Computed values

| Crystal | Space group | System | Method | Remark | E_vac − E_CBM [eV] | experiment |
|---|---|---|---|---|---|---|
| alpha-cristobalite SiO2 | P41212 | (100) surface, 5.0 Å film | PBE+D3(BJ) | - | 2.77 | SiO2 (amorphous): electron affinity = 0.9 eV (300 K, approximate) |
| Sb4Se3Te3 | Pm | sheet, 1 layer | PBE+D3 | doubtful | 4.65 | - |
| rucklidgeite (Bi₂PbTe₄) | R3̄m, rhombohedral | isolated sheet, thickness of 2 layers | BLYP | - | 4.12 | - |
| ordered Sn₀.₅Ge₀.₅S | P2₁/m, monoclinic | isolated sheet, 1L | DFT (LDA) | - | 4.14 | - |
| LiF | Fm3̄m, cubic | (110) surface plane, 4.3 Å thick | DFT-PBE | - | 1.15 | LiF (Fm-3m): electron affinity = 1 eV (nanostructure, 15 nm nanocrystalline film on Si(001), not epitaxial, (e) |
| AuGaTe2 | P3m1 | (11-20) surface, 6.6 Å film | optB88-vdW | - | 4.77 | - |
| Ge6Te5S | - | sheet | PW91 | - | 3.41 | - |
| wurtzite SiGe | P63mc | (10-10) surface, 10.1 Å film, hydrogen-capped | DFT (r2SCAN) | - | 3.47 | - |
| ordered AlTe₀.₅Se₀.₅ | R3m, rhombohedral | isolated sheet, thickness of 2 layers | hybrid DFT (HSE06) | - | 3.71 | - |
| InBr | Cmcm, orthorhombic | isolated sheet, 1L | vdW-DF2 | - | 2.69 | - |
| SnSSe | P21/m | sheet, 1 layer | DFT (LDA) | - | 5.48 | - |
| ordered W₀.₅Mo₀.₅Te₂ | Cm, monoclinic | isolated sheet, thickness of 2 layers | PBE+D3(BJ) | doubtful | 3.76 | - |